Computed values

Formula, Symmetry, Method, Result
B24C3O2, Cm, the RPA on formation and cohesion (on r²SCAN's orbitals), formation energy by the RPA -0.42 eV per atom
BaB4O7, Pmn21, the RPA on formation and cohesion (on r²SCAN's orbitals), formation energy by the RPA -2.86 eV per atom; cohesive energy by the RPA 6.31 eV per atom